DFT results

* Si(100)-(2×1):H with one H bonded to each Si of every dimer, band of the bend of SiH bonded to three Si (2 modes per cell) at the reacting site after the step Si-H* + MoO2Cl2 → Si-MoO2Cl* + HCl, cell covering 1.2 square nanometres: DFT (PBEsol) (remark: not checked against measurements; the product may have lower forms; rough, from few k-points) IR intensity per cell summed over both in-plane directions 530 km/mol
* amorphous SiO2 with 4.1 F atoms/nm², band of the symmetric Si-F stretch of F bonded to Si (one mode per cell), cell covering 1.5 square nanometres: DFT (PBEsol) (remark: not checked against measurements; one small patch, and a learned potential made the glass; rough, from few k-points) IR intensity per cell summed over both in-plane directions 140 km/mol